Computed values

Y₂AsSe (P4/mmm), (0 0 1) facet | RPBE | adsorption energy of atomic oxygen at the GGA-RPBE level: -0.58 eV